Computed values

Ba<sub>2</sub>ZrTiN<sub>4</sub> (space group P4mm, No. 99), +2.4% biaxial strain in the (001) plane by DFT-PBEsol (remark: without LO-TO splitting) → ω<sub>max</sub>(Γ) 780 1/cm